{"compound": "CuBS2", "space_group": "No. 176", "system": "(0001) surface plane", "method": "r²SCAN", "ionization potential [eV]": 5.46}
{"compound": "PtInSi2", "space_group": "No. 14", "method": "r²SCAN", "density [g/cm³]": 8.32, "energy above competing phases [meV/atom]": 115, "cohesive energy [eV/atom]": 4.64, "states at Fermi level [per eV per atom]": 0.26}
{"compound": "cubic Laves phase TiCo2", "method": "r²SCAN", "net moment [μB per atom]": 0.69}
{"compound": "Li3WO4(OH)", "space_group": "No. 186", "method": "r²SCAN", "bulk modulus [GPa]": 39}